Computed values

When Ba2Au4H (P-6m2) is calculated with r²SCAN, the r2SCAN resistivity of a square wire of width 8 nm at 300 K is 45.0 μΩ-cm.

When Lu2MgPd3 (P4/mmm) (wavelength: 633, thickness: 10) is calculated with GGA-PBEsol, the CIE 1976 a,b chroma is 15, the solar absorption efficiency of a flat surface is 34 %, the daylight transmittance at a film thickness of 10 nm is 45 %, the photon-energy span of the hyperbolic band is 0.00 eV, the difference in %R between polarizations (λ = 633 nm) is 15 points and the average 400–700 nm optical absorption per particle volume for a small spherical nanoparticle in water is 31.3 μm² per μm³.

When tetragonal potassium platinum hydride (K₂PtH₄) (I4/mmm) (nonmagnetic calculation) is calculated with r2SCAN+rVV10, the cell volume per atom is 17.6 Å³ per atom.

We ran HSE06 on rhombohedral Na₂PbTeO₆ (R-3) and found that its calculated smallest direct band-gap energy E_g,dir is 1.97 eV and its crystal density is 6.50 g/cm3.